Calculated properties

## the reaction Mo(PhMe)2* → Mo(cyclo[C(CH2)CHCHCHCHCH])(PhMe)* + H* on Mo(110) precovered with 9.1 CO per nm², 1.75 nm² cell
rev-vdW-DF2 results
remark: this method missed its lab check on clean surfaces' barriers; any barrier to entering the layer is left out
energy of the activated complex relative to the reactant in the gas phase: -1.68 eV

## the reaction Si2H6* → SiH3SiH2* + H* on Rh(211) precovered with 5.6 Cl per nm², 1.07 nm² cell
r2SCAN+rVV10//rev-vdW-DF2 results
remark: the same calculation in rev-vdW-DF2 missed its lab check on clean surfaces' barriers; the saddle has no imaginary mode on a rigid slab; the saddle is mainly another motion than the bond's breaking; the slab's lower magnetic state isn't used
energy of the activated complex relative to the reactant in the gas phase: -0.29 eV

## dissociation of adsorbed RuO₄ into adsorbed RuO₃ and O on CH₃-precovered Ru(0001) (5.9 CH₃ per nm²), 1.02 nm² cell
rev-vdW-DF2 results
remark: this method missed its lab check on clean surfaces' barriers; any barrier to entering the layer is left out
energy of the activated complex relative to the reactant in the gas phase: -3.69 eV

## reaction Rh(CH2CHCH2)(CO)2* → Rh(CO)2* + CH2CHCH2* on Si-terminated MnP-type RhSi(011) (axes b < a < c) precovered with 7.6 CH3 per nm², 1.58 nm² cell
RPBE//rev-vdW-DF2 results
remark: the saddle has no imaginary mode on a rigid slab; the layer rearranges into a higher form than its reference, and a lower one may exist; the search may have missed a lower arrangement of the layer
energy of the activated complex relative to the reactant in the gas phase: 2.63 eV
transition-state energy relative to that on the clean surface, both referenced to the gas phase: 3.81 eV

## the reaction Ir(cod)(Cp)* → Ir(cyclo[CCH2CH2CHCHCH2CH2CH])(Cp)* + H* on Ir(211) precovered with 5.5 H per nm², 1.82 nm² cell, cod: 1,5-cyclooctadiene
rev-vdW-DF2 results
remark: this method missed its lab check on clean surfaces' barriers; the barrier may be far too high, as the path may not begin at the reactant's lowest pose
energy of the activated complex relative to the reactant in the gas phase: -1.86 eV
transition-state energy relative to that on the clean surface, both referenced to the gas phase: 1.06 eV

## reaction SiH₃Cl* → SiH₂Cl* + H* on Si-terminated tetragonal MoSi₂(112) precovered with 9.7 CO per nm², 1.24 nm² cell
RPBE//rev-vdW-DF2 results
remark: the layer has a lower arrangement that the search missed; the surface itself rearranges; counts from the reactant's rearranged layer; the top may be too high, as its layer is in a higher form than the reactant's; may include a further rebuilding of the surface; the top lies below the separated reactants or products
energy of the activated complex relative to the reactant in the gas phase: 2.01 eV
transition-state energy relative to that on the clean surface, both referenced to the gas phase: 1.53 eV

## dissociation of adsorbed IrF₆ into adsorbed IrF₅ and adsorbed F on the Si-terminated (011) surface of IrSi (b < a < c setting) precovered with 7.6 Si per nm², 1.57 nm² cell
RPBE//rev-vdW-DF2 results
remark: the surface itself rearranges; further bonds break past the saddle
energy of the activated complex relative to the reactant in the gas phase: -4.55 eV

## reaction ScCp2Cl* → Sc(cyclo[CCHCHCHCH])CpCl* + H* on Al/Sc-terminated Al3Sc(111) precovered with 5.4 C2H5 per nm², 2.03 nm² cell
RPBE//rev-vdW-DF2 results
remark: the barrier may be too high, as the path starts above the reactants' lowest state
energy of the activated complex relative to the reactant in the gas phase: 3.85 eV

## the reaction Hf(CH3)2Cp2* → Hf(CH3)2(Cp)* + (Cp)* on Hf/N-terminated HfN(100)
r2SCAN+rVV10//rev-vdW-DF2 results
remark: the same calculation in rev-vdW-DF2 missed its lab check; the saddle is mainly another motion than the bond's breaking
energy of the activated complex relative to the reactant in the gas phase: -0.47 eV

## H₂* → 2 H* on the (112) facet of tetragonal WSi₂, Si-terminated and precovered with 12.1 O per nm², 1.24 nm² cell
rev-vdW-DF2 results
remark: this method missed its lab check on clean surfaces' barriers; the barrier may be too high, as the path starts above the reactants' lowest state; the surface itself rearranges; the layer rearranges into a higher form than its reference, and a lower one may exist; may include a further rebuilding of the surface
energy of the activated complex relative to the reactant in the gas phase: 0.83 eV
transition-state energy relative to that on the clean surface, both referenced to the gas phase: 0.24 eV

## Al(C₂H₅)₃* → Al(C₂H₅)₂* + C₂H₅* over IrAl(110) terminated by Al and Ir, F precoverage 9.8 nm⁻², 1.02 nm² cell
RPBE//rev-vdW-DF2 results
remark: the layer has a lower arrangement that the search missed; the saddle has no imaginary mode on a rigid slab; the surface itself rearranges; the search may have missed a lower arrangement of the layer; may include a further rebuilding of the surface; any barrier to entering the layer is left out
energy of the activated complex relative to the reactant in the gas phase: -0.13 eV

## the reaction Cu(P(CH3)3)(Cp)* → Cu(Cp)* + P(CH3)3* on Al-terminated θ-CuAl2(001) precovered with 21.9 Cu per nm², 1.83 nm² cell
RPBE//rev-vdW-DF2 results
remark: the layer has a lower arrangement that the search missed; the layer is metastable
energy of the activated complex relative to the reactant in the gas phase: -0.58 eV
transition-state energy relative to that on the clean surface, both referenced to the gas phase: -0.52 eV

## reaction Co(acac)3* → Co(acac)2* + acac* on Co/Si-terminated CoSi(100) precovered with 2.6 CH3 per nm², 1.56 nm² cell, acac: acetylacetonate
rev-vdW-DF2 results
remark: this method missed its lab check on clean surfaces' barriers; the surface itself rearranges; any barrier to entering the layer is left out; DFT didn't follow the whole path; an earlier saddle may be higher
energy of the activated complex relative to the reactant in the gas phase: -0.73 eV

## reaction Al(CH3CH(CH2)CH3)3* → Al(CH3CH(CH2)CH3)2* + CH3CH(CH2)CH3* on Al/Ni-terminated NiAl(110) precovered with 1.8 dmap per nm², 1.64 nm² cell, dmap: 1-dimethylamino-2-propoxide
r2SCAN+rVV10//rev-vdW-DF2 results
remark: the same calculation in rev-vdW-DF2 missed its lab check on clean surfaces' barriers; the layer rearranges into a higher form than its reference, and a lower one may exist; the search may have missed a lower arrangement of the layer; any barrier to entering the layer is left out
energy of the activated complex relative to the reactant in the gas phase: -0.26 eV

## reaction ScCp3* → Sc(cyclo[CCHCHCHCH])Cp2* + H* on Sc/Si-terminated ScSi(010) (axes c < a < b)
optB88-vdW//rev-vdW-DF2 results
remark: the same calculation in rev-vdW-DF2 missed its lab check
energy of the activated complex relative to the reactant in the gas phase: -1.68 eV

## SiHCl₃(ads) → SiHCl₂(ads) + Cl(ads) on NbSi₂(101̄2) (Si termination, F precoverage 11.7 nm⁻²), 1.53 nm² cell
RPBE//rev-vdW-DF2 results
remark: the layer has a lower arrangement that the search missed; the barrier may be too high, as the path starts above the reactants' lowest state; the surface itself rearranges; counts from the reactant's rearranged layer; the top may be too high, as its layer is in a higher form than the reactant's; may include a further rebuilding of the surface
energy of the activated complex relative to the reactant in the gas phase: 2.25 eV

## the reaction MoO2Br2* → MoO2Br* + Br* on Si-terminated Mo3Si(110) precovered with 17.7 Mo per nm², 1.35 nm² cell
r2SCAN+rVV10//rev-vdW-DF2 results
remark: the same calculation in rev-vdW-DF2 missed its lab check on clean surfaces' barriers
energy of the activated complex relative to the reactant in the gas phase: -8.24 eV

## reaction Si2H6* → 2 SiH3* on Si-terminated C54-TiSi2(111) precovered with 15.4 F per nm², 1.36 nm² cell
rev-vdW-DF2 results
remark: this method missed its lab check on clean surfaces' barriers; the layer has a lower arrangement that the search missed; the surface itself rearranges; counts from the reactant's rearranged layer; the top may be too high, as its layer is in a higher form than the reactant's; may include a further rebuilding of the surface; only an estimate, as no saddle converged
energy of the activated complex relative to the reactant in the gas phase: 2.75 eV

## reaction Ta(CH₃)₃Cl₂* → Ta(CH₂)(CH₃)₂Cl₂* + H* on Si-terminated TaSi₂(101̄2) precovered with 13.8 H per nm², 1.53 nm² cell
RPBE//rev-vdW-DF2 results
remark: the surface itself rearranges
energy of the activated complex relative to the reactant in the gas phase: 2.65 eV

## reaction Ru(dmbd)(CO)3* → Ru(CH3C(CH2)C(CH2)CH2)(CO)3* + H* on Al-terminated RuAl(100) precovered with 1.2 dmbd per nm², 1.61 nm² cell, dmbd: 2,3-dimethylbutadiene
rev-vdW-DF2 results
remark: this method missed its lab check on clean surfaces' barriers; the barrier may be far too high, as the path may not begin at the reactant's lowest pose; any barrier to entering the layer is left out
energy of the activated complex relative to the reactant in the gas phase: 0.28 eV

## dissociation of Si₂Cl₆* into SiCl₂SiCl₃* and Cl* on the Si-terminated CoSi₂(111) surface precovered with 16.1 Si atoms/nm², 1.12 nm² cell
RPBE//rev-vdW-DF2 results
energy of the activated complex relative to the reactant in the gas phase: 1.61 eV
transition-state energy relative to that on the clean surface, both referenced to the gas phase: -0.09 eV